{"formula": "GaB2N2As", "sg": "Cm", "xc": "DFT-PBE", "remark": "doubtful: it includes the strain energy of another functional's geometry", "E_f [eV/atom]": -0.09}
{"formula": "GeBi2Te4", "sg": "R-3m", "case": "freestanding sheet, 1-layer", "xc": "rev-vdW-DF2", "E_f [eV/atom]": -0.14}
{"formula": "Nb2WVO8", "sg": "P2/m", "xc": "DFT-PBEsol", "remark": "doubtful: it includes the strain energy of another functional's geometry", "E_f [eV/atom]": -2.34}
{"formula": "Ti4N4Cl3Br", "sg": "Fmm2", "xc": "r²SCAN+D3(BJ)", "E_f [eV/atom]": -1.82}
{"formula": "LaB6", "sg": "Pm-3m", "xc": "PBE+D3", "remark": "doubtful: it includes the strain energy of another functional's geometry", "E_f [eV/atom]": -0.55, "lab value": "formation enthalpy -400 kJ/mol, or -0.592 eV/atom (cubic hexaboride)"}
{"formula": "BaSrRuSnO6", "sg": "I-4", "xc": "DFT (LDA)", "E_f [eV/atom]": -2.29}
{"formula": "Ga4Al3InSb8", "sg": "P3m1", "xc": "MACE-MPA-0 (machine-learned potential)", "E_f [eV/atom]": -0.16}
{"formula": "Pb3Sn2Se5", "sg": "C2/m", "xc": "DFT (LDA)", "remark": "doubtful: it includes the strain energy of another functional's geometry", "E_f [eV/atom]": -0.46}
{"formula": "Ta3NbO10", "sg": "Pm", "xc": "DFT (LDA)", "E_f [eV/atom]": -2.97}
{"formula": "Ti2N2O", "sg": "Cmc21", "xc": "PW91", "remark": "doubtful: it includes the strain energy of another functional's geometry", "E_f [eV/atom]": -1.91}
{"formula": "wurtzite GaSb", "sg": "P63mc", "xc": "PET-MAD-S 1.6 (machine-learned potential)", "E_f [eV/atom]": -0.22, "lab value": "GaSb (zincblende, F-43m): formation enthalpy -44 kJ/mol (298 K)"}
{"formula": "ordered Ga0.5Al0.5Sb", "sg": "Cm", "xc": "DFT-PBE", "remark": "doubtful: it includes the strain energy of another functional's geometry", "E_f [eV/atom]": -0.17}
{"formula": "HfSeTe", "sg": "P3m1", "case": "freestanding sheet, 1-layer", "xc": "rev-vdW-DF2", "E_f [eV/atom]": -0.99}
{"formula": "SnSi2", "sg": "Imma", "xc": "DFT (LDA)", "remark": "doubtful: it includes the strain energy of another functional's geometry", "E_f [eV/atom]": 0.12}
{"formula": "In2Ga4P3As3", "sg": "Cm", "xc": "revPBE", "remark": "doubtful: it includes the strain energy of another functional's geometry", "E_f [eV/atom]": -0.29}
{"formula": "In5AlGa2Te8", "sg": "C2", "xc": "PET-OMat-S (machine-learned potential)", "E_f [eV/atom]": -0.26}
{"formula": "Cu4Zr3Pd", "sg": "Im-3m", "xc": "PET-OMat-S (machine-learned potential)", "E_f [eV/atom]": -0.11}
{"formula": "PbSnO2", "sg": "P21/m", "case": "freestanding sheet, 1-layer", "xc": "rev-vdW-DF2", "E_f [eV/atom]": -1.28}
{"formula": "BiSbS3", "case": "freestanding sheet", "xc": "SevenNet-0 (machine-learned potential)", "E_f [eV/atom]": -0.29}
{"formula": "Zn4S3Se", "sg": "Pmm2", "xc": "DFT-PBEsol", "E_f [eV/atom]": -0.78}
{"formula": "GeSiN2O", "sg": "Cm", "xc": "DFT (LDA)", "E_f [eV/atom]": -1.42}
{"formula": "awaruite (FeNi3)", "xc": "DFT-r2SCAN", "remark": "doubtful: it includes the strain energy of another functional's geometry", "E_f [eV/atom]": -0.13}
{"formula": "SiP2O7", "sg": "P21/c", "xc": "DFT-r2SCAN", "remark": "doubtful: it includes the strain energy of another functional's geometry", "E_f [eV/atom]": -2.35}
{"formula": "BeSnAs2", "sg": "R3m", "xc": "DFT (LDA)", "remark": "doubtful: it includes the strain energy of another functional's geometry", "E_f [eV/atom]": -0.08}
{"formula": "ordered Hf0.25Zr0.25Ti0.5O2", "sg": "C222", "xc": "SevenNet-0+D3(BJ) (machine-learned potential)", "E_f [eV/atom]": -3.26}
{"formula": "W2Co2BP", "sg": "Pmn21", "xc": "DFT-PBEsol", "E_f [eV/atom]": -0.49}
{"formula": "ordered FeS0.5Se0.5", "sg": "P4mm", "xc": "DFT-PBE", "remark": "doubtful: it includes the strain energy of another functional's geometry", "E_f [eV/atom]": -0.37}
{"formula": "ordered Na1.5Li0.5CO3", "sg": "Cm", "xc": "DFT-PBEsol", "E_f [eV/atom]": -1.78}
{"formula": "delta′-NbN", "sg": "P63/mmc", "xc": "DFT-PBE", "E_f [eV/atom]": -1.15, "lab value": "NbN (hexagonal): formation enthalpy -56.8 kcal/mol"}
{"formula": "BaSrGaVO6", "sg": "F-43m", "xc": "TPSS", "remark": "doubtful: it includes the strain energy of another functional's geometry", "E_f [eV/atom]": -2.54}
{"formula": "SnPtS2Se2", "sg": "C2/m", "case": "freestanding sheet, 1-layer", "xc": "PBE+D3(BJ)", "E_f [eV/atom]": -0.35}
{"formula": "ordered W0.5Mo0.5STe", "sg": "Cm", "xc": "DFT-r2SCAN", "remark": "doubtful: it includes the strain energy of another functional's geometry", "E_f [eV/atom]": -0.53}